- BaMg2P2 (P-3m1, no. 164): r²SCAN+rVV10 atomic volume 24.9 Å³/atom
- Mn4Fe3Al (P4mm), (001) surface, slab: large: RPBE RPBE adsorption energy of H -0.279 eV
- AgGa2AsSe2 (I-4m2, no. 119), native selenium interstitial (Se_i): the study of a defect in DD-RSH-CAM (with r²SCAN+rVV10's lattice and size correction) donor level below the CBM (DD-RSH-CAM) 1.09 eV, deepest defect level from the nearest band edge (DD-RSH-CAM) 0.06 eV
- BaMg6O(AsO4)4 (R-3m): r2SCAN formation energy from the elements -2.19 eV per atom